First-principles data

DFT-PBE predicts that TiHfSi4 (Pm) has a mean density of states in a window of roughly ±0.4 eV centred on EF of 0.268 states/eV per atom. rev-vdW-DF2 predicts that Ti3HfN2 (Amm2) has a mean density of states in a window of roughly ±0.4 eV centred on EF of 0.507 states/eV per atom. revPBE gives a neutral N vacancy defect (next to 3 Ti and 3 Zr) in Ti2ZrN3 (P-3m1) (24-atom cell) a mean density of states in a window of roughly ±0.4 eV centred on EF of 0.423 states/eV per atom. AM05 gives PtIrSi2 (Pmn2_1) (remark: doubtful: the average over energy may be far from the value at the Fermi level itself, and can even change the other way) a mean density of states in a window of roughly ±0.4 eV centred on EF of 0.150 states/eV per atom. DFT-PBE predicts that Si substituting for Ga in GaAlNAs (Pmm2) (25% Si) has a mean density of states in a window of roughly ±0.4 eV centred on EF of 0.146 states/eV per atom. r2SCAN+D4 gives a neutral O vacancy (next to 1 Cu and 1 La) in SrLaCuO4 (I4mm) (35-atom cell) a mean density of states in a window of roughly ±0.4 eV centred on EF of 0.241 states/eV per atom. DFT-PBE predicts that Si-site Ga (next to 1 Co, 3 Ni, 3 Si and 3 W) in Ni2Co2WSi7 (R3m) (4.76% Ga) has a mean density of states in a window of roughly ±0.4 eV centred on EF of 0.302 states/eV per atom. DFT (r2SCAN) predicts that neutral Cu on the Co site in CuCo2 (I4/mmm) (27-atom cell) has a mean density of states in a window of roughly ±0.4 eV centred on EF of 0.744 states/eV per atom, a spin polarization near the Fermi level of -61.26 %, a net spin magnetisation per cell of 30.41 Bohr magnetons and a maximum site-projected spin moment of 1.908 Bohr magnetons. DFT-PBEsol gives Pt-site Cu in PtIr (Pmmn) (1 in 16) a mean density of states in a window of roughly ±0.4 eV centred on EF of 1.133 states/eV per atom. DFT-PBEsol predicts that neutral Ru on the Al site in AlRu (R-3m) (under -1.5% of biaxial strain in the (111) plane, 32-atom cell) has a mean density of states in a window of roughly ±0.4 eV centred on EF of 0.794 states/eV per atom. DFT-PBEsol gives Au-site Ag (site 2 of 3) in BiSn5Cu3Au3 (P3m1) (16.7% Ag) a mean density of states in a window of roughly ±0.4 eV centred on EF of 0.367 states/eV per atom. DFT (LDA) gives Ti3HfN4 (C2/m) a mean density of states in a window of roughly ±0.4 eV centred on EF of 0.399 states/eV per atom.